Simulation summary

compound	space group	system	functional	result
Tl3Ag2Te6	I4/mmm	wavelength: 633, thickness: 10	GGA-PBEsol	least plasma energy over polarisations 0.59 eV; ratio of the second-greatest to the greatest of the three principal plasma energies 1; reflectance at 633 nm 49 %; plasmonic quality −ε1/ε2 at 633 nm 0.00; lightness L* 69; redness a* 9
B24 Ba3 Th1	No. 229	-	r²SCAN	least plasma energy over polarisations 4.26 eV; share of sunlight that a flat surface absorbs 63 %; plasmonic quality −ε1/ε2 at 800 nm 0.00; reflectance at 800 nm 12 %; transmittance of daylight through a film 10 nm thick 59 %; contrast of the reflectance between polarisations at 800 nm 0 points
Ba1 Cd2 F1 Rh1	No. 139	wavelength: 633, thickness: 10	r²SCAN	least plasma energy over polarisations 0.69 eV; reflectance at 633 nm 53 %; plasmonic quality −ε1/ε2 at 633 nm 0.33; lightness L* 76; redness a* 3; yellowness b* 10
Li1 Sb1 Si1	No. 216	-	r²SCAN	least plasma energy over polarisations 4.51 eV; share of sunlight that a flat surface absorbs 11 %; plasmonic quality −ε1/ε2 at 250 nm 0.00; reflectance at 250 nm 19 %; transmittance of daylight through a film 10 nm thick 20 %
F6 Hg2 In1 Nb1	No. 143	-	r²SCAN+rVV10	least plasma energy over polarisations 0.19 eV; share of sunlight that a flat surface absorbs 55 %; plasmonic quality −ε1/ε2 at 633 nm 0.87; reflectance at 633 nm 52 %
Ag1 Cl5 Ga1	No. 82	-	r²SCAN+rVV10	least plasma energy over polarisations 0.20 eV; share of sunlight that a flat surface absorbs 73 %; plasmonic quality −ε1/ε2 at 633 nm 0.00; reflectance at 633 nm 31 %; contrast of the reflectance between polarisations at 633 nm 57 points
Sc2SF2	P-3m1	wavelength: 633, thickness: 10	GGA-PBEsol	least plasma energy over polarisations 1.20 eV; width of the clear window above the lowest plasmon 1.10 eV; reflectance at 633 nm 61 %; plasmonic quality −ε1/ε2 at 633 nm 0.33; lightness L* 83; redness a* -3
Li2RhCu	P-6m2	wavelength: 633, thickness: 10	r²SCAN	least plasma energy over polarisations 2.55 eV; reflectance at 633 nm 69 %; plasmonic quality −ε1/ε2 at 633 nm 0.56; lightness L* 85; redness a* 2; yellowness b* 3
C2 Sc1 Ti1	No. 166	wavelength: 633, thickness: 10	GGA-PBEsol	least plasma energy over polarisations 5.59 eV; ratio of the second-greatest to the greatest of the three principal plasma energies 1; reflectance at 633 nm 53 %; plasmonic quality −ε1/ε2 at 633 nm 0.30; lightness L* 76; redness a* 1
La1 Pd2 Si2	No. 139	wavelength: 633, thickness: 10	GGA-PBEsol	least plasma energy over polarisations 4.45 eV; reflectance at 633 nm 48 %; plasmonic quality −ε1/ε2 at 633 nm 0.04; lightness L* 73; redness a* 0.00; yellowness b* 8
K1 P2 Rh2	No. 139	wavelength: 633, thickness: 10	GGA-PBEsol	least plasma energy over polarisations 1.34 eV; reflectance at 633 nm 34 %; plasmonic quality −ε1/ε2 at 633 nm 0.00; lightness L* 68; redness a* -3; yellowness b* -7
C2 Th3 Y1	No. 160	wavelength: 633, thickness: 10	GGA-PBEsol	least plasma energy over polarisations 1.91 eV; ratio of the second-greatest to the greatest of the three principal plasma energies 1; reflectance at 633 nm 58 %; plasmonic quality −ε1/ε2 at 633 nm 0.33; lightness L* 78; redness a* 1
Nb1 S6 Ta1	No. 6	wavelength: 633, thickness: 10	r²SCAN	least plasma energy over polarisations 0.84 eV; width of the clear window above the lowest plasmon 0.00 eV; reflectance at 633 nm 29 %; plasmonic quality −ε1/ε2 at 633 nm 0.00; lightness L* 55; redness a* 11
SrBi	Cmcm	-	r²SCAN	least plasma energy over polarisations 2.42 eV; share of sunlight that a flat surface absorbs 57 %; plasmonic quality −ε1/ε2 at 555 nm 0.00; reflectance at 555 nm 40 %; transmittance of daylight through a film 10 nm thick 38 %; contrast of the reflectance between polarisations at 555 nm 16 points
Cu1 Sc1 Si1	No. 62	wavelength: 633, thickness: 10	GGA-PBE	least plasma energy over polarisations 1.54 eV; reflectance at 633 nm 54 %; plasmonic quality −ε1/ε2 at 633 nm 0.00; lightness L* 76; redness a* 3; yellowness b* 4
Hg2 S6 Ta3	No. 187	-	r²SCAN	least plasma energy over polarisations 0.39 eV; share of sunlight that a flat surface absorbs 65 %; plasmonic quality −ε1/ε2 at 633 nm 0.00; reflectance at 633 nm 32 %; transmittance of daylight through a film 10 nm thick 48 %